First-principles data

TiSi₃O₈ in Immm, no. 71 | PBEsol | ΔEf: -2.8 eV per atom